r2SCAN meta-GGA predicts that Cs2As2O5 [#1] has an enthalpy of formation of -1.63 eV atom⁻¹.